{"formula": "HgMnS2", "sg": "P3m1", "case": "fixed HgZnS2 cell", "xc": "DFT (PBE)", "net magnetization [μB/atom]": 1.2}
{"formula": "super-tetragonal BiFeO3", "case": "external pressure of 2 GPa", "xc": "r²SCAN+rVV10", "net magnetization [μB/atom]": 0.0, "expt.": "BiFeO3 (perovskite): saturation moment per atom = 0.01 μB (in a saturating field, 5 K, weak ferromagnetism of canted antiferromagnet, epitaxial film, SQUID magnetometry)"}
{"formula": "WVS2Se2", "sg": "P-3m1", "xc": "DFT-LDA", "net magnetization [μB/atom]": 0.1}
{"formula": "Nb2Mn4FeCo", "sg": "P1", "xc": "DFT (PBE)", "net magnetization [μB/atom]": 0.6}
{"formula": "Mn2NCl", "sg": "P3m1", "case": "biaxially strained by -1.2% in the (0001) plane", "xc": "DFT-LDA", "net magnetization [μB/atom]": 0.9}
{"formula": "Ag2Ni3SbO8", "sg": "R-3m", "xc": "DFT (PBEsol)", "net magnetization [μB/atom]": 0.2}
{"formula": "Li3SbNi2O6", "sg": "C2/c", "case": "biaxially strained by -0.75% in the (100) plane", "xc": "DFT (PBE)", "net magnetization [μB/atom]": 0.3}
{"formula": "Ag2MnInF7", "sg": "Imma", "xc": "r2SCAN meta-GGA", "net magnetization [μB/atom]": 0.0}